Calculated properties

Task: estimate the r2SCAN result for Li4TaNb3O12 in R3.
Answer: heat capacity per unit mass at 300 K 0.568 J g⁻¹ K⁻¹

Task: estimate the r2SCAN result for Be4Si2O7(OH)2 in Cmc21.
Answer: average on-site force constant of Be 267 N/m, average on-site force constant of H 285 N/m, average on-site force constant of Si 780 N/m and average on-site force constant of O 395 N/m

Task: estimate the r2SCAN + SOC result for CB electrons in YCuSnSe₂S in Cmcm, no. 63.
Answer: absolute Seebeck coefficient S(T = 600 K) at doping level N = 1e+18 cm⁻³ -690 μV K⁻¹, absolute Seebeck coefficient S(T = 600 K) at doping level N = 1e+19 cm⁻³ -492 μV K⁻¹, absolute Seebeck coefficient S(T = 600 K) at doping level N = 1e+20 cm⁻³ -298 μV K⁻¹ and absolute Seebeck coefficient S(T = 600 K) at doping level N = 1e+21 cm⁻³ -123 μV K⁻¹

Q: What does r2SCAN give for Gd3BiO7 in Cmcm?
A: The energy above the convex hull is 7 meV atom⁻¹, the E_coh is 6.02 eV/atom, the theoretical density is 8.35 g cm⁻³ and the ΔHf (incl. SOC) is -2.864 eV/atom.

Q: What does r2SCAN+rVV10 give for Pd(O₂)F₂ in P1̄, no. 2?
A: The formation energy per atom is -0.89 eV/atom.

Task: estimate the r2SCAN+U result for Ba₂NbVO₆ in I4/mmm, no. 139.
Answer: magnetic moment 0.00 μ_B/atom

Q: What does r2SCAN+U give for Ca2Mo3O8 in P63mc (at 300 K)?
A: The phononic part of the thermal conductivity is 6.7 W m-1 K-1, the lattice thermal conductivity without isotope scattering is 6.8 W m-1 K-1, the polycrystalline lattice thermal conductivity (100 nm grain size) is 4.3 W m-1 K-1, the lattice heat diffusivity is 2.9 mm²/s, the heat capacity at constant volume (Cv) is 2.31 MJ/(m³ K) and the heat-capacity-weighted relative anharmonic linewidth (% of phonon frequency) is 1.6.

Task: estimate the r2SCAN result for Nb₅Si₃B in P6₃/mcm, no. 193.
Answer: phonon cutoff energy 75 meV

Task: estimate the r2SCAN result for Zn₂AlCr₃S₈ in R3̄m, no. 166 (at 600 K).
Answer: phononic part of the thermal conductivity 8.5 W m-1 K-1, lattice thermal conductivity without isotope scattering 8.5 W m-1 K-1, polycrystalline lattice thermal conductivity (100 nm grain size) 4.6 W m-1 K-1, lattice heat diffusivity 3.8 mm²/s, heat capacity at constant volume (Cv) 2.24 MJ/(m³ K) and heat-capacity-weighted relative anharmonic linewidth (% of phonon frequency) 1.7

Q: What does r2SCAN give for SrPbSiO₄ in P2₁2₁2₁, no. 19?
A: The refractive index na (E ∥ a) is 1.952, the refractive index nb (E ∥ b) is 1.953 and the index of refraction for c-polarized light is 1.987.

Q: What does r2SCAN+U give for BiCrAsO₆ in C2, no. 5?
A: The vibrational Helmholtz free energy at 50 K is 71 meV atom⁻¹, the vibrational Helmholtz free energy at 100 K is 70 meV atom⁻¹, the vibrational Helmholtz free energy at 200 K is 61 meV atom⁻¹, the vibrational Helmholtz free energy at 298 K is 45 meV atom⁻¹, the vibrational Helmholtz free energy at 600 K is -38 meV atom⁻¹ and the vibrational Helmholtz free energy at 1000 K is -202 meV atom⁻¹.

Task: estimate the r2SCAN+U and HSE06 result for GaVO₃ in Cmcm, no. 63.
Answer: εs 12.1

Task: estimate the r2SCAN result for Sr₂ScO₃Cl in P4/nmm, no. 129.
Answer: vibrational frequency with the highest IR intensity 314 cm⁻¹, IIR of the strongest band 1377 km/mol, total integrated IR intensity 4871 km/mol and maximum polar LO phonon wavenumber 716 cm⁻¹

Task: estimate the r2SCAN + SOC result for α-HgI2 in P42/nmc.
Answer: ni(600 K) 1.7e+14 cm^-3 and ni(900 K) 1.9e+16 cm^-3

Q: What does r2SCAN give for calcium metaborate dihydrate in C2/c, no. 15 (remark: without LO-TO splitting)?
A: The top zone-centre optical mode is 3698 cm⁻¹.

Q: What does r2SCAN + SOC give for CB electrons in dicesium telluride in Pnma, no. 62?
A: The peak thermoelectric power factor per relaxation time at 300 K is 3.2 ×10¹⁰ W/(m K² s), the peak thermoelectric power factor per relaxation time at 600 K is 9.9 ×10¹⁰ W/(m K² s) and the peak thermoelectric power factor per relaxation time at 900 K is 17 ×10¹⁰ W/(m K² s).